Calculated properties

| Formula | Case | Method | Remark | Result |
|---|---|---|---|---|
| gaseous TiCl(OH)2 | name: chlorodihydroxotitanium | r²SCAN-D4//ωB97X-D3(BJ) | not checked against measurements; a ground state's spin is unsure | electron affinity E(optimized neutral) − E(optimized anion) 0.55 eV; E(neutral) − E(anion) at the anion's equilibrium geometry 1.11 eV |
| gaseous SnH3(NEt2) | name: (diethylamido)trihydridotin | ωB97M-V//ωB97X-D3(BJ) | not checked against measurements; the ion is at best metastable | electron affinity E(optimized neutral) − E(optimized anion) -0.22 eV; E(neutral) − E(anion) at the anion's equilibrium geometry 1.29 eV |
| gaseous AlMeCl2 | name: dichloro(methyl)aluminium | PBE0-D3(BJ)//ωB97X-D3(BJ) | not checked against measurements | electron affinity E(optimized neutral) − E(optimized anion) 0.89 eV; E(neutral) − E(anion) at the anion's equilibrium geometry 1.98 eV |
| gaseous BH(NH2) | name: amidohydridoboron | ωB97M-V//ωB97X-D3(BJ) | not checked against measurements; more diffuse functions might bind the anion more; the ion is at best metastable | electron affinity E(optimized neutral) − E(optimized anion) -0.11 eV; E(neutral) − E(anion) at the anion's equilibrium geometry 0.12 eV |
| gaseous GeF(dmamp) | name: (1-dimethylamino-2-methyl-2-propoxo)fluorogermanium | PBE0-D3(BJ)//ωB97X-D3(BJ) | not checked against measurements; the ion is at best metastable; a dipole-bound anion wouldn't show in this basis | adiabatic electron affinity EA_ad (anion undergoes rearrangement) -0.09 eV |
| gaseous SeF4 | name: selenium tetrafluoride | PBE0-D3(BJ)//ωB97X-D3(BJ) | this method's mean absolute error is over its lab check's limit | electron affinity E(optimized neutral) − E(optimized anion) 2.36 eV |
| gaseous SiMe(nPr) | name: methyl(propyl)silicon | ωB97M-V//ωB97X-D3(BJ) | not checked against measurements | electron affinity E(optimized neutral) − E(optimized anion) 0.37 eV |
| gaseous MoCp2(OMe)2 | name: bis(cyclopentadienyl)dimethoxomolybdenum | PBE0-D3(BJ)//ωB97X-D3(BJ) | not checked against measurements; a ground state's spin is unsure | adiabatic electron affinity EA_ad (anion undergoes rearrangement) 0.79 eV; vertical detachment energy of the rearranged anion 1.90 eV |